DFT results

Q: What does PBE+D3(BJ) give for monoclinic HfSnTe3S (Pm, monoclinic) ([010]–[100] shear strain: +3%) (remark: doubtful)?
A: The density of states within about 0.2 eV of the Fermi level is 0.267 states/eV per atom.